compound, symmetry, case, theory, result
LaLu0.375Sc0.625O3, #62, random mixed crystal, DFT-HSE06, "band gap from the valence band maximum to the conduction band edge near k = (0.05, 0.04, 0.25) 5.99 eV; bandgap to the lowest conduction state at the zone-edge wave vector (0.5, 0, 0.5) 6.30 eV"
(As0.1Sb0.9)2Te3, #166, random mixed crystal, DFT-HSE06, "band gap from the valence band maximum to the conduction band edge near k = (0.13, 0.13, 0) 0.62 eV; band gap from the valence band maximum to the conduction band edge near k = (0, 0.13, 1.23) 0.63 eV; band gap from the valence band maximum to the conduction band edge near k = (0.07, 0.07, 0) 0.65 eV; bandgap to the lowest conduction state at the zone-edge wave vector (0.5, 0, 0.5) 0.67 eV; band gap from the valence band maximum to the conduction band edge near k = (0.23, 0, 0.8) 0.79 eV"
BaAgBi0.5P0.5, #194, random mixed crystal, DFT-HSE06, M-point conduction band edge relative to the VBM 0.58 eV
(Sb0.75Bi0.25)2Se3, #62, random mixed crystal, DFT-HSE06, "band gap from the valence band maximum to the conduction band edge near k = (0.27, 0.29, 0) 1.61 eV; band gap from the valence band maximum to the conduction band edge near k = (0, 0.14, 0) 1.61 eV; bandgap to the lowest conduction state at the zone-edge wave vector (0.5, 0, 0) 1.67 eV"
Sb1.75Y0.25S3, Pnma, random alloy, DFT-HSE06, "band gap from the valence band maximum to the conduction band edge near k = (0.04, 0.28, 0.01) 2.23 eV"
Cu2ZnSn0.625Ge0.375S4, #82, random mixed crystal, DFT-HSE06, "bandgap to the lowest conduction state at the zone-edge wave vector (0.5, 0.5, 0) 1.82 eV"
MgSi0.375Ge0.625P2, #122, random mixed crystal, DFT-HSE06, "band gap from the valence band maximum to the conduction band edge near k = (0.1, 0, 1) 2.27 eV"
Ti0.875Zr0.125O2, #61, random mixed crystal, DFT-HSE06, "band gap from the valence band maximum to the conduction band edge near k = (0.32, 0.04, 0) 4.11 eV"